First-principles data

The complex formed by Mn at the Ga position and a N-site vacancy in hexagonal GaN (charge -1, spin 2, about C1 symmetry, nucleus: Ga with 3 N at 1.96 to 2.00 Å, 2.82 Å from the atom with the most spin) was studied in HSE06 (remark: may be spin-contaminated; the isotropic part lacks core polarization), where its ⁶⁹Ga A-tensor eigenvalue of least magnitude equals -88.8 MHz, its ⁶⁹Ga principal hyperfine coupling constant (second largest in magnitude) equals -91.8 MHz and its gallium-69 hyperfine parameter along the principal axis of strongest coupling equals -100 MHz.
Within HSE06, Os at the Ga position in beta-Ga$_{2}$O$_{3}$ (No. 12) (charge +2, spin 3/2, on the Ga site with 6 O at a mean 2.00 Å, about Cs symmetry, nucleus: Ga with 6 O at 1.90 to 2.19 Å, 3.17 Å from the atom with the most spin, mean of 2 alike) (remark: the isotropic part lacks core polarization) is found to have a ⁶⁹Ga A-tensor eigenvalue of least magnitude of 19.1 MHz, a ⁶⁹Ga principal hyperfine coupling constant (second largest in magnitude) of 19.4 MHz and a gallium-69 hyperfine parameter along the principal axis of strongest coupling of 23.0 MHz.
Within HSE06, the complex formed by N at the As position and Si at the Ga position in cubic GaAs (charge 0, spin 1/2, about Cs symmetry, nucleus: Ga with 1 N at 2.16 Å and 3 As at 2.50 to 2.51 Å, 3.34 Å from the atom with the most spin, mean of 2 alike) (remark: this charge is never the stable one; probably depends on the cell's size; the isotropic part lacks core polarization) is found to have a ⁶⁹Ga A-tensor eigenvalue of least magnitude of 574 MHz, a ⁶⁹Ga principal hyperfine coupling constant (second largest in magnitude) of 575 MHz and a gallium-69 hyperfine parameter along the principal axis of strongest coupling of 596 MHz.